First-principles data

* a regular Si-O bond near the interface of SiO2 on the polar faces of 4H-SiC, 1.7 Å into the amorphous SiO2 from interface 1, the Si face, (0001), of 4H-SiC against SiO2, total charge 0, reaction: Si-O + H2 → Si-H + H-O: r2SCAN+rVV10 + transition-state theory with a kT/h prefactor (remark: one path at one site in one model; not checked against measurements) log10 of the ZPE-corrected forward rate constant in s⁻¹ at 125 °C -25.5, log10 of the ZPE-corrected forward rate constant in s⁻¹ at 400 °C -9.6, log10 of the backward rate constant in s⁻¹, including ZPE correction, at 125 °C 0.4, log10 of the backward rate constant in s⁻¹, including ZPE correction, at 400 °C 5.7
* Si dangling bond back-bonded to three O atoms near the SiO2/Si(001) interface, 3.1 Å into the amorphous SiO2 from interface 1, total charge 0, reaction: Si• + H2 → Si-H + H: LC-ωPBE + transition-state theory with a kT/h prefactor (remark: one path at one site in one model; the same calculation in HSE06 missed its lab check) log10 of the ZPE-corrected forward rate constant in s⁻¹ at 125 °C 7.5, log10 of the ZPE-corrected forward rate constant in s⁻¹ at 400 °C 10.0
* Si dangling bond back-bonded to two O atoms and one Si atom near the SiO2/Si0.75Ge0.25(110) interface (Si0.75Ge0.25 strained to Si), 1.4 Å into the amorphous SiO2 from interface 1, total charge 0, reaction: Si• + HF → Si-F + H: r2SCAN + transition-state theory with a kT/h prefactor (remark: one path at one site in one model; not checked against measurements) log10 of the ZPE-corrected forward rate constant in s⁻¹ at 125 °C 4.4, log10 of the ZPE-corrected forward rate constant in s⁻¹ at 400 °C 8.1, log10 of the backward rate constant in s⁻¹, including ZPE correction, at 125 °C -10.2, log10 of the backward rate constant in s⁻¹, including ZPE correction, at 400 °C -0.5
* near-interfacial regular In-O bond in model 2 of the amorphous SiO2/InGaZnO4 stack, both layers being amorphous, 0.4 Å into the amorphous SiO2 from interface 1, total charge 0, reaction: In-O + H2O → In-OH + H-O: r2SCAN+rVV10 + transition-state theory with a kT/h prefactor (remark: one path at one site in one model; the bonds that change differ from those named; an end point may not be fully relaxed; the start differs between HSE06 and r2SCAN; not checked against measurements) log10 of the ZPE-corrected forward rate constant in s⁻¹ at 125 °C -5.1, log10 of the ZPE-corrected forward rate constant in s⁻¹ at 400 °C 2.5